DFT-PBEsol gives AgZnPS3O in P1 a bulk modulus B of 37 GPa. DFT-PBEsol gives SrAuP in Cmc21 a bulk modulus B of 46 GPa.